DFT results

tetragonal CsNiO2 (space group #122), start: r²SCAN; spin-polarised G₀W₀@r²SCAN; lowest empty d level relative to the conduction band minimum (G0W0 on top of r²SCAN) 0.00 eV
Cs2KFeF6 (space group Fm-3m), start: r²SCAN; spin-polarised G₀W₀@r²SCAN; lowest empty d level relative to the conduction band minimum (G0W0 on top of r²SCAN) 0.00 eV
tetragonal FeGa2O4 (space group #141), start: r²SCAN; spin-polarised G₀W₀@r²SCAN; lowest empty d level relative to the conduction band minimum (G0W0 on top of r²SCAN) 1.78 eV
CuCrF6 (space group R-3), start: r²SCAN; spin-polarised G₀W₀@r²SCAN; lowest empty d level relative to the conduction band minimum (G0W0 on top of r²SCAN) 0.00 eV